Q: What does DFT-PBEsol give for BaIn2P2 (P6_3/mmc) (remark: without LO-TO splitting)?
A: The ω_max(Γ) is 263 1/cm.

Q: What does MACE-MPA-0 (machine-learned potential) give for Ti3NbC4 (R-3m)?
A: The frequency of the lowest Γ-point optical mode (negative values denote imaginary frequencies) is 146.6 1/cm.

Task: estimate the DFT-PBEsol result for K2CaC2O6 (R-3m) (ε_biax = -2% in the (10-10) plane).
Answer: ε⊥ (normal to the (10-10) plane) 1.260 %

Q: What does DFT-PBE give for PdNi (P-6m2)?
A: The average DOS within approximately ±0.2 eV of the Fermi level is 2.019 states/eV per atom, the Fermi velocity averaged over the Fermi surface is 1.964 10⁵ m/s, the spin polarization near the Fermi level is -83.48 % and the maximum site-projected spin moment is 0.891 Bohr magnetons.